DFT results

Within ωB97X-D3(BJ), the reactant complex of the gas-phase protolysis TaH3Cp2 + HCl → TaH2Cp2Cl + H2 (singlet) is found to have a H–H distance (bond formed in the reaction) of 1.52 Å and a H–H Mayer bond order (bond formed in the reaction) of 0.09. the transition state for the gas-phase protolysis reaction GeH(OH)3 + H2O → Ge(OH)4 + H2 (singlet path) was studied in ωB97X-D3(BJ), where its forming H-H bond distance equals 0.99 Å and its Mayer bond-order index for the developing H-H bond equals 0.50.